According to r2SCAN, YNi4In [F-43m] has a density of states within about 0.2 eV of the Fermi level of 0.678 states/eV per atom, a Drude plasma energy (mean over directions) of 3.221 eV and a resistivity times mean free path, ρλ (mean over directions) of 14.04 10⁻¹⁶ Ω m².